Calculated properties

| Crystal | Space group | Case | Method | Result |
|---|---|---|---|---|
| CdTaSb2 | P3m1 | - | SCAN | near-Fermi-level density of states (DOS, window half-width ≈ 0.2 eV) 0.866 states/eV per atom; average Fermi velocity 1.695 10⁵ m/s |
| Mg2ZnO3 | C2/m | -3% biaxial strain in the (010) plane, other dimensions held | rigid-ion Morse (force field) | total energy per atom referenced to zero strain 24.40 meV per atom; mean in-plane normal stress in the tension-positive convention -15.04 GPa |